Crystal & Space group & System & Theory & Remark & Result \\
\hline
Hg2Ge2AsP3 & C2 & - & DFT-HSE06 & - & formation energy -0.02 eV/atom \\
hexagonal Hf$_4$AlC$_2$ (hafnium aluminum carbide) & P6$_3$/mmc & - & r2SCAN, for the best-conducting or the mean polarisation & above a zero of ε1 at 2.39 eV that is too damped to count & E$_{pl}$ of the lowest plasmon mode (best-conducting or average polarization) 18.17 eV \\
Zn2CoTeO6 & C2/c & - & r2SCAN+U, with PBEsol+U's ε∞ & - & max. Gamma-point phonon frequency (incl. LO/TO splitting) 756 cm^-1; birefringence in the static limit 0.39 \\
monoclinic Ca$_2$NdTaO$_6$ (calcium neodymium tantalum oxide) & P2$_1$ & temperature: 300 & DFT-r2SCAN & - & largest principal value of the r2SCAN BTE lattice thermal conductivity tensor at 300 K 2.16 W/m-K; r2SCAN-BTE orientationally averaged lattice thermal conductivity at 300 K in the isotopically pure limit 2.06 W/m-K; fractional four-phonon contribution to the inverse lifetime of heat-carrying phonons at 300 K from Boltzmann transport theory at the r2SCAN level 22.3 %; thermal-conductivity-weighted median phonon mean free path at 300 K from r2SCAN BTE calculations 24.1 nm; aa component of the lattice thermal conductivity tensor at 300 K (BTE with r2SCAN force constants) 2.00 W/m-K; lattice contribution to the thermal conductivity along b at 300 K (Boltzmann transport, r2SCAN meta-GGA) 2.16 W/m-K \\
monoclinic Ag$_3$NiF$_6$ (silver nickel fluoride) & P2$_1$/c & - & r2SCAN+U & - & bulk modulus B$_0$ 77 GPa \\
CuAu-ordered Ga2SbAs & P-4m2 & (210) surface & DFT-r2SCAN & - & surface energy σ 0.69 J m-2 \\
monoclinic Zn$_2$Al$_2$S$_5$ (zinc aluminum sulfide) & C2 & - & DFT-HSE06 & - & average volume per atom 21.0 Å³/atom \\
orthorhombic ordered Cd$_{0.2}$Zn$_{0.8}$O & Cmc2$_1$ & - & r2SCAN, for one domain at 0 K & - & magnitude of the longitudinal piezoelectric coefficient d$_{33}$ along c 17.6 pC/N \\
tetragonal Ba$_2$LaCu$_2$NbO$_8$ & I4/mcm & - & PBE0 & - & magnetic moment 0.00 Bohr magnetons per atom \\
tetragonal NdCdAsO & P4/nmm & - & DFT-r2SCAN & - & crystallographic density D$_x$ 7.16 g/cm³; energy above the convex hull of competing phases -36 meV/atom \\
monoclinic AgCO$_3$ & C2/c & - & DFT-r2SCAN & the magnetic order is undecided & magnetic moment 0.00 Bohr magnetons per atom \\
Mn3CoSi & P213 & - & DFT-PBEsol & - & average volume per atom 10.8 Å³/atom \\